- a-In-Ga-O (cation ratio In:Ga = 1:5), Ga atom (bonded to 4 O; 3.92 Å from the defect) at an O vacancy holding one H (charge +1; as H on metal; the missing O was bonded to 3 Ga; nearest metals Ga at 1.9 Å, Ga at 2.2 Å, Ga at 2.5 Å, Ga at 3.4 Å and Ga at 3.4 Å): DFT-r2SCAN (remark: not checked against measurements; a learned potential made the glass; includes a lasting rearrangement of the glass; without the cell's charged background, about 0.2 eV higher per unit of positive charge; with the core hole its sign may differ) initial-state contribution to the Ga 1s binding energy shift from the average over Ga atoms in the defect-free film -0.19 eV, Ga 1s BE shift (initial state only, same atom, defective minus pristine) 0.06 eV
- amorphous Ga-Zn oxide (Ga:Zn = 2:1), Ga atom (bonded to 4 O; 2.65 Å from the defect) at interstitial H (charge -1; as H on metal; nearest metals Ga at 1.5 Å, Zn at 2.2 Å, Ga at 2.7 Å, Ga at 3.2 Å and Zn at 3.7 Å): DFT-r2SCAN (remark: not checked against measurements; a learned potential made the glass; usually not the lowest form at this charge; without the cell's charged background, about 0.2 eV higher per unit of positive charge; with the core hole its sign may differ) initial-state contribution to the Ga 1s binding energy shift from the average over Ga atoms in the defect-free film -0.35 eV, Ga 1s BE shift (initial state only, same atom, defective minus pristine) -0.26 eV